Computed values

DFT-r2SCAN run on Hf1 Ta4 W1 (C2/m) finished: average partial charge on hafnium by Bader partitioning = 0.88 e, average partial charge on tantalum by Bader partitioning = 0.01 e, average partial charge on tungsten by Bader partitioning = -0.92 e
DFT-r2SCAN run on B4 Ru4 Sr1 (P42/n) finished: average partial charge on strontium by Bader partitioning = 1.39 e, average partial charge on ruthenium by Bader partitioning = -0.11 e, average partial charge on boron by Bader partitioning = -0.24 e
DFT-r2SCAN run on B4 Ca2 Ir3 Rh3 (P2/m) finished: average partial charge on calcium by Bader partitioning = 1.39 e, average partial charge on rhodium by Bader partitioning = -0.36 e, average partial charge on iridium by Bader partitioning = -0.59 e, average partial charge on boron by Bader partitioning = 0.02 e
DFT-r2SCAN run on lead(II) pyrovanadate (P21/c) finished: average partial charge on lead by Bader partitioning = 1.53 e, average partial charge on vanadium by Bader partitioning = 2.23 e, average partial charge on oxygen by Bader partitioning = -1.08 e
r2SCAN+rVV10 run on Cl7 Ir1 Na3 (Cm) finished: average partial charge on sodium by Bader partitioning = 0.89 e, average partial charge on iridium by Bader partitioning = 1.25 e, average partial charge on chlorine by Bader partitioning = -0.56 e
r2SCAN+rVV10 run on Cs4OsH6 (Im-3m) finished: average partial charge on cesium by Bader partitioning = 0.71 e, average partial charge on osmium by Bader partitioning = 0.31 e, average partial charge on hydrogen by Bader partitioning = -0.52 e
DFT-r2SCAN run on Ag2 Au5 Pt2 (P-1) finished: average partial charge on platinum by Bader partitioning = -0.14 e, average partial charge on silver by Bader partitioning = 0.30 e, average partial charge on gold by Bader partitioning = -0.06 e
r2SCAN+U+rVV10 run on CsCo2SbBr8 (R-3) finished: average partial charge on cesium by Bader partitioning = 0.87 e, average partial charge on cobalt by Bader partitioning = 1.08 e, average partial charge on antimony by Bader partitioning = 1.45 e, average partial charge on bromine by Bader partitioning = -0.56 e
r2SCAN+rVV10 run on Bi1 K3 Sc2 Se6 (C2/m) finished: average partial charge on potassium by Bader partitioning = 0.79 e, average partial charge on bismuth by Bader partitioning = 1.20 e, average partial charge on scandium by Bader partitioning = 1.83 e, average partial charge on selenium by Bader partitioning = -1.21 e
DFT-r2SCAN run on Ag1 F6 Fr2 Y1 (Fm-3m) finished: average partial charge on francium by Bader partitioning = 0.93 e, average partial charge on silver by Bader partitioning = 0.79 e, average partial charge on yttrium by Bader partitioning = 2.35 e, average partial charge on fluorine by Bader partitioning = -0.83 e
r2SCAN+U+rVV10 run on Ni2I3Cl (C2/m) finished: average partial charge on nickel by Bader partitioning = 0.87 e, average partial charge on iodine by Bader partitioning = -0.37 e, average partial charge on chlorine by Bader partitioning = -0.62 e
DFT-r2SCAN run on C3 Hf2 W2 (C2/m) finished: average partial charge on hafnium by Bader partitioning = 1.90 e, average partial charge on tungsten by Bader partitioning = 0.93 e, average partial charge on carbon by Bader partitioning = -1.89 e
DFT-r2SCAN run on Zr3Pd2PtIn3 (P-62m) finished: average partial charge on zirconium by Bader partitioning = 1.62 e, average partial charge on palladium by Bader partitioning = -1.60 e, average partial charge on platinum by Bader partitioning = -1.64 e, average partial charge on indium by Bader partitioning = -0.01 e
r2SCAN+rVV10 run on C22H30NiS4 (P-1) finished: average partial charge on nickel by Bader partitioning = 0.52 e, average partial charge on carbon by Bader partitioning = -0.05 e, average partial charge on hydrogen by Bader partitioning = 0.05 e, average partial charge on sulfur by Bader partitioning = -0.21 e
DFT-r2SCAN run on Ca5 Pb3 (P63mc) finished: average partial charge on calcium by Bader partitioning = 1.33 e, average partial charge on lead by Bader partitioning = -2.21 e
DFT-r2SCAN run on Nb2 Sb1 V1 (Ama2) finished: average partial charge on niobium by Bader partitioning = 0.33 e, average partial charge on vanadium by Bader partitioning = 0.52 e, average partial charge on antimony by Bader partitioning = -1.19 e
r2SCAN+U+rVV10 run on Ag1 Co1 Cu2 F8 (C2) finished: average partial charge on silver by Bader partitioning = 1.28 e, average partial charge on copper by Bader partitioning = 1.46 e, average partial charge on cobalt by Bader partitioning = 1.57 e, average partial charge on fluorine by Bader partitioning = -0.72 e
DFT-r2SCAN run on indium orthoarsenate (Pnma) finished: average partial charge on indium by Bader partitioning = 2.07 e, average partial charge on arsenic by Bader partitioning = 2.86 e, average partial charge on oxygen by Bader partitioning = -1.23 e
DFT-r2SCAN run on O9 Rh1 V3 (C2/c) finished: average partial charge on rhodium by Bader partitioning = 1.65 e, average partial charge on vanadium by Bader partitioning = 2.29 e, average partial charge on oxygen by Bader partitioning = -0.95 e
DFT-r2SCAN run on Al3 Au4 Ca2 Zn1 (P-4m2) finished: average partial charge on calcium by Bader partitioning = 1.46 e, average partial charge on gold by Bader partitioning = -2.03 e, average partial charge on zinc by Bader partitioning = 0.28 e, average partial charge on aluminum by Bader partitioning = 1.65 e
r2SCAN+rVV10 run on Ir1 La4 Pt1 Se2 (P2/m) finished: average partial charge on lanthanum by Bader partitioning = 1.58 e, average partial charge on iridium by Bader partitioning = -1.88 e, average partial charge on platinum by Bader partitioning = -1.71 e, average partial charge on selenium by Bader partitioning = -1.36 e
DFT-r2SCAN run on ScZr3Fe (Pnma) finished: average partial charge on scandium by Bader partitioning = 1.19 e, average partial charge on zirconium by Bader partitioning = 0.29 e, average partial charge on iron by Bader partitioning = -2.05 e
r2SCAN+rVV10 run on La3NSe2 (C2/c) finished: average partial charge on lanthanum by Bader partitioning = 1.56 e, average partial charge on nitrogen by Bader partitioning = -1.87 e, average partial charge on selenium by Bader partitioning = -1.41 e
DFT-r2SCAN run on Ag1 Ni4 Y1 (F-43m) finished: average partial charge on yttrium by Bader partitioning = 1.66 e, average partial charge on nickel by Bader partitioning = -0.34 e, average partial charge on silver by Bader partitioning = -0.28 e
DFT-r2SCAN run on Cs3KRu2O8 (P-3m1) finished: average partial charge on cesium by Bader partitioning = 0.88 e, average partial charge on potassium by Bader partitioning = 0.88 e, average partial charge on ruthenium by Bader partitioning = 2.06 e, average partial charge on oxygen by Bader partitioning = -0.96 e
DFT-r2SCAN run on Ru1 Zn5 (Cmmm) finished: average partial charge on ruthenium by Bader partitioning = -0.52 e, average partial charge on zinc by Bader partitioning = 0.10 e
DFT-r2SCAN run on FeAsTe (P21) finished: average partial charge on iron by Bader partitioning = 0.26 e, average partial charge on arsenic by Bader partitioning = -0.21 e, average partial charge on tellurium by Bader partitioning = -0.05 e
DFT-r2SCAN run on Fe6 Ge6 Mn1 (Immm) finished: average partial charge on manganese by Bader partitioning = 0.83 e, average partial charge on iron by Bader partitioning = 0.15 e, average partial charge on germanium by Bader partitioning = -0.29 e
DFT-r2SCAN run on Pd9 Sb1 Zr2 (P4/mmm) finished: average partial charge on zirconium by Bader partitioning = 1.82 e, average partial charge on palladium by Bader partitioning = -0.46 e, average partial charge on antimony by Bader partitioning = 0.50 e
DFT-r2SCAN run on Ag2 Al1 In1 La4 (R-3m) finished: average partial charge on lanthanum by Bader partitioning = 1.25 e, average partial charge on silver by Bader partitioning = -1.06 e, average partial charge on indium by Bader partitioning = -1.41 e, average partial charge on aluminum by Bader partitioning = -1.45 e
DFT-r2SCAN run on Ba1 Ga2 Ge1 In1 (Imm2) finished: average partial charge on barium by Bader partitioning = 1.26 e, average partial charge on indium by Bader partitioning = 0.01 e, average partial charge on gallium by Bader partitioning = -0.25 e, average partial charge on germanium by Bader partitioning = -0.75 e
DFT-r2SCAN run on La1 Ni4 Si2 Sr1 (P-6m2) finished: average partial charge on strontium by Bader partitioning = 1.34 e, average partial charge on lanthanum by Bader partitioning = 1.45 e, average partial charge on nickel by Bader partitioning = -0.60 e, average partial charge on silicon by Bader partitioning = -0.20 e